Calculations on Ti5Cu in Cmmm with DFT (r2SCAN) yield a net magnetization of 0.00 μB/atom.

With DFT (r2SCAN), we obtain for TlV$_3$S$_5$ in C2/m a net magnetization of 0.22 μB/atom.

Calculations on Y4ZrSi3 in P-31m with DFT (r2SCAN) yield a net magnetization of 0.02 μB/atom.

With r²SCAN+U+rVV10, we obtain for Ca$_3$MnBr$_2$Cl$_6$ in C2/m a net magnetization of 0.42 μB/atom.